formula, space group, case, functional, remark, net moment [μB/atom], expt.
triclinic I5V, P-1, at a pressure of 6 GPa, rev-vdW-DF2, -, 0.06, -
Zr2VAl3, R-3m, spins ferromagnetic, r2SCAN+SOC, -, 0.18, -
HfVPtS6, Cm, -, r2SCAN+rVV10, -, 0.11, -
P3-NaS2V, -, -2% uniaxial deformation along [11-20], r2SCAN, not the ground state, 0.50, -
tetragonal Fe5GeNb4, P4/mmm, -, TPSS, -, 0.45, -
tetragonal FeMn2Si, P4/mmm, -, r2SCAN, doubtful: it relaxed to a cell whose proportions differ from the given one's by over 8%, 2.01, -
rhombohedral Co2NiPt2, R3m, at the lattice parameters of Co2NiAl2, HSE12, -, 1.28, -
CsRb2RhO4, I-4m2, -3% uniaxial strain along [001], r2SCAN, -, 0.25, -
monoclinic Co4Cu3Ru, Cm, -, HSEsol, -, 1.11, -
FeCoNi2, Pmmm, -, PBEsol, -, 1.38, -
orthorhombic CrCuO4, Cmcm, +0.8% uniaxial deformation along [100], r2SCAN, -, 0.17, -
tetragonal F5FeRb2, P4/mmm, -, LDA, -, 0.00, -
hexagonal Al3PtTi2, P63/mmc, under biaxial strain of +2% in the (0001) plane, MS-B86bl, doubtful, 0.42, -
orthorhombic MnS4Y2, Cmc21, opposite spins on successive (001) layers, HSE06, -, 0.00, -
tetragonal CoGe4La2Pt3, P-4m2, opposite spins on successive (100) layers, PBEsol, -, 0.00, -
FeB, Cmcm, spins 120° spiral, PBEsol, -, 0.00, "FeB (FeB type, Pnma): saturation moment per atom 0.56 μB (bulk magnetic measurements)"
tetragonal CoGeLa, P4/nmm, under biaxial strain of -1.5% in the (001) plane, HSE06, -, 0.15, -
tetragonal Fe2HfPd9, P4/mmm, under biaxial strain of -1% in the (110) plane, HSE06, -, 0.76, -
tetragonal AgCo4, I4/m, at the lattice parameters of IrCo4, r2SCAN, -, 1.43, -
Ba6Ni5O15, R32, at 3 GPa, r2SCAN, -, 0.08, -
tetragonal BrCs2I5V, I4mm, -, LDA, -, 0.11, -
monoclinic Au2CrPd6, C2/m, -, PBEsol+SOC, -, 0.36, -
orthorhombic NiPt, Amm2, -0.5% uniaxial deformation along [001], WC, -, 0.54, "unstrained NiPt (disordered, Fm-3m): saturation moment per atom 0.25 μB (disordered, vibrating sample magnetometer)"
monoclinic AlCo2Cu4, C2/m, under biaxial strain of -3% in the (001) plane, GAM, -, 0.37, -
NiSeO4, Cmcm, -, PBEsol+SOC, not the ground state, 0.33, -
rhombohedral F12MnSnTl4, R-3m, at a pressure of 6 GPa, PBEsol, -, 0.17, -
CuGeF6, P-31c, -, PBEsol, -, 0.12, -
tetragonal Cu2GeMnS4, I-42m, "+2% equibiaxial strain in (001), other strain components zero", PBEsol, -, 0.62, -
tetragonal InPu2Rh2, P4/mbm, +2.4% uniaxial deformation along [100], HISS, -, 2.05, -
orthorhombic FeMg2O4, Cmmm, 120° spin-spiral state, WC, -, 0.00, -
tetragonal InPt2U, I4/mmm, under biaxial strain of +1% in the (001) plane, PBEsol+SOC, -, 0.00, -
orthorhombic AlCo6Sn5, Cmmm, FM spin arrangement, PBEsol, -, 0.33, -